Q: What does HISS give for Sr$_2$InNbO$_6$(010) surface (P2$_1$/c, no. 14) (11.5 Å film) (remark: doubtful: it includes the strain energy of another functional's geometry)?
A: The surface energy is 1.3 J/m².

Task: estimate the LDA result for the (100) surface of Hf2Zn (I4/mmm) (11.2 Å film) (remark: doubtful: it includes the strain energy of another functional's geometry).
Answer: surface energy 2.2 J/m²

Task: estimate the PET-OMat-S (machine-learned potential) result for Be$_6$NiZn(11$\bar{2}$0) surface (R$\bar{3}$m, no. 166) (3.7 Å film).
Answer: surface energy 1.5 J/m²

Q: What does revTPSS give for SrCaNCl(11$\bar{2}$0) surface (R3m, no. 160) (7.5 Å film) (remark: doubtful: it includes the strain energy of another functional's geometry)?
A: The surface energy is 0.8 J/m².

Task: estimate the r²SCAN result for W$_3$GeSi$_5$(110) surface (I4mm, no. 107) (9.1 Å film).
Answer: surface energy 2.3 J/m²

Task: estimate the GGA-PBEsol result for Cd$_3$Zn$_2$Te$_5$(100) surface (I$\bar{4}$m2, no. 119) (6.7 Å film).
Answer: surface energy 0.3 J/m²

Q: What does r²SCAN give for TiTa$_2$Se$_4$(110) surface (C2/m, no. 12) (13.1 Å film)?
A: The surface energy is 0.9 J/m².

Q: What does HISS give for Cs$_2$TeCl$_4$Br$_2$(100) surface (I4/mmm, no. 139) (3.8 Å film) (remark: doubtful: it includes the strain energy of another functional's geometry)?
A: The surface energy is 0.1 J/m².

Task: estimate the r²SCAN result for the (110) surface of Y8C4Bi (C2/m) (10.4 Å film).
Answer: surface energy 1.2 J/m²

Q: What does HSE06 give for PdPb$_2$(100) surface (I4/mcm, no. 140) (10.3 Å film) (remark: doubtful: it includes the strain energy of another functional's geometry)?
A: The surface energy is 0.6 J/m².

Task: estimate the HSE06 result for BeCdSe$_2$(100) surface (Pna2$_1$, no. 33) (10.1 Å film).
Answer: surface energy 0.3 J/m²

Q: What does SevenNet-0 (machine-learned potential) give for HgC$_4$N$_2$H$_4$Br$_2$(100) surface (C2/m, no. 12) (17.9 Å film)?
A: The surface energy is 0.1 J/m².

Task: estimate the r2SCAN+rVV10 result for NiSn$_2$(100) surface (Pnma, no. 62) (10.1 Å film).
Answer: surface energy 1.1 J/m²

Task: estimate the PET-OMAD-S (machine-learned potential) result for the (010) surface of Ba4PI5 (C2/m) (9.7 Å film).
Answer: surface energy 0.3 J/m²

Q: What does GGA-PBEsol give for the (010) surface of Nb2IrPdSi2 (Pmc21) (22.0 Å film)?
A: The surface energy is 3.0 J/m².

Task: estimate the mBEEF result for Ag$_2$AlBSe$_4$(100) surface (I$\bar{4}$, no. 82) (8.6 Å film) (remark: doubtful: it includes the strain energy of another functional's geometry).
Answer: surface energy 0.6 J/m²

Task: estimate the r²SCAN result for the (11$\bar{2}$0) surface of lithium hexafluoroplumbate(IV) (P$\bar{3}$1m, no. 162) (5.0 Å film) (remark: doubtful: it includes the strain energy of another functional's geometry).
Answer: surface energy 0.6 J/m²

Q: What does r²SCAN give for Nb$_8$Au(100) surface (I4/mmm, no. 139) (4.8 Å film)?
A: The surface energy is 2.8 J/m².

Task: estimate the HSE06 result for Sr$_2$Ga$_3$(001) surface (Cmcm, no. 63) (10.8 Å film) (remark: doubtful: it includes the strain energy of another functional's geometry).
Answer: surface energy 0.9 J/m²

Task: estimate the GGA-PBEsol result for Co$_4$Pt$_3$(001) surface (I4/mmm, no. 139) (12.5 Å film).
Answer: surface energy 2.0 J/m²

Q: What does r²SCAN give for Pd$_2$AuSn$_4$(110) surface (C2/m, no. 12) (3.7 Å film)?
A: The surface energy is 0.7 J/m².

Task: estimate the r²SCAN result for Hf$_3$Si$_2$(100) surface (P4/mbm, no. 127) (14.0 Å film).
Answer: surface energy 2.5 J/m²

Task: estimate the SevenNet-l3i5 (machine-learned potential) result for the (110) surface of Mg2Sc2Pd (I4/mmm) (4.6 Å film).
Answer: surface energy 0.7 J/m²

Q: What does r²SCAN give for iridium monosilicide(100) surface (P2$_1$/c, no. 14) (4.2 Å film)?
A: The surface energy is 1.6 J/m².